We ran r²SCAN with HSE06 band edges on interstitial H in LaCuTeS (P21/c) and found that its zero phonon line (hole capture at charge -1) is 0.62 eV, its relaxation energy (hole capture at charge -1) is 0.24 eV, its mean phonon energy (hole capture at charge -1) is 48 meV, its classical barrier to nonradiative capture (hole capture at charge -1) is 0.16 eV, its emission peak if radiative (hole capture at charge -1) is 0.39 eV and its emission width at 300 K (hole capture at charge -1) is 0.29 eV.
We ran r²SCAN with HSE06 band edges on an iron substitutional on gallium (Fe_Ga) in ordered Ga0.5Al0.5N (Pmc21, #26) and found that its zero phonon line (hole capture at charge -1) is 3.48 eV, its relaxation energy (hole capture at charge -1) is 0.52 eV, its mean phonon energy (hole capture at charge -1) is 81 meV, its lower bound on the Huang Rhys factor (hole capture at charge -1) is 6.4, its classical barrier to nonradiative capture (hole capture at charge -1) is 4.22 eV and its emission peak if radiative (hole capture at charge -1) is 2.96 eV.